Computed values

RPBE run on Hf6ReZn5 in Cmmm, (010)-oriented surface finished: chlorine adsorption energy calculated with the RPBE functional = -2.34 eV, OH adsorption energy using the revised PBE functional of Hammer, Hansen and Nørskov = -2.00 eV, Cl adsorption energy minus OH adsorption energy (RPBE) = -0.34 eV
r2SCAN meta-GGA run on NbMn in Pm-3m, (110)-oriented surface, non-spin-polarized finished: work function φ = 4.5 eV
r2SCAN meta-GGA run on PbIr2S4 in Fd-3m, (100)-oriented surface (remark: may be polar) finished: surface energy σ = 0.7 J m-2
HSE06 hybrid DFT run on Rb2LiLaH6 in Fm-3m finished: computed minimum direct band gap = 3.43 eV, computed E_g^SOC = 2.77 eV, mass per unit volume = 2.90 g/cm^3, E_hull (compound itself excluded from the hull) = 201 meV per atom
r2SCAN meta-GGA run on CsVTeO6 in Ima2 finished: mass per unit volume = 5.28 g/cm^3, E_hull (compound itself excluded from the hull) = -31 meV per atom, atomisation energy per atom = 4.63 eV per atom
r2SCAN meta-GGA run on Mn4ScN5 in R-3m, neutral N vacancy, N-rich finished: formation energy E_f = 0.6 eV
r2SCAN meta-GGA run on CaTh2Ge2 in P4/mbm finished: mass per unit volume = 8.01 g/cm^3, atomisation energy per atom = 5.07 eV per atom, total density of states (TDOS) at E_F = 0.39 per eV per atom
r2SCAN meta-GGA run on Zr2InC MAX phase finished: net magnetic moment μ = 0.0 μB per atom
r²SCAN+rVV10 run on K8Mg7RuF24 in Pm-3m finished: formation enthalpy = -3.4 eV per atom
r2SCAN meta-GGA run on BaCd2BeO4 in I-42m, (101)-oriented surface finished: surface energy σ = 0.8 J m-2
r2SCAN meta-GGA run on InGa3Se5 in P1 finished: volume per atom = 28 Å³ per atom
r2SCAN meta-GGA run on B2CS in I-42d finished: net magnetic moment μ = 0.0 μB per atom